Calculations on ReMoS$_{2}$Te$_{2}$ in No. 44 (+1% (010) biaxial strain) with PET-MAD-S 1.6 (machine-learned potential) yield an average volume per atom of 22.1 Å3/atom.
Calculations on ordered InTe$_{0.5}$Se$_{0.5}$ in No. 160 with DFT (LDA) yield an average volume per atom of 31.1 Å3/atom.